Computed values

the reaction Ti(N(CH3)2)2(NH3)Cl* → Ti(N(CH3)2)2Cl* + NH3* on N/Ti-terminated TiN(100)
functional: optB88-vdW//rev-vdW-DF2
remark: this method puts whole depositions too far uphill
ΔE_rxn (species adsorbed separately): 0.03 eV

the reaction Rh(EtCp)(chd)* + O* → Rh(cyclo[CH2CHCHCHCHCH])(EtCp)* + OH* on Rh(211), chd: 1,3-cyclohexadiene
functional: rev-vdW-DF2
remark: this method puts whole depositions too far uphill; a bond is so stretched that an adsorbate may be little more than its pieces
ΔE_rxn (species adsorbed separately): -1.80 eV